Computed values

Calculations on ordered W0.5Mo0.5Cl3 [R3] (transition: Curie) with r2SCAN linear response yield a Curie-Weiss temperature by linear response of -456 K and a magnon bandwidth by linear response of 90 meV.

With r2SCAN linear response, we obtain for Sr2CrRuO6 [P63mc] (transition: Curie) a Curie-Weiss temperature by linear response of -1158 K and a magnon bandwidth by linear response of 250 meV.

Calculations on LiGdPb6 [Fm-3m] (transition: Néel) with the spins' linear response (PBE+U, then mean field) yield a Curie-Weiss temperature by linear response of -78 K.

Calculations on Ni2ScRuO6 [R3] (transition: Curie) with r2SCAN linear response yield a Curie-Weiss temperature by linear response of -565 K, a magnon bandwidth by linear response of 182 meV and a spin-wave stiffness by linear response of 1878 meV Å².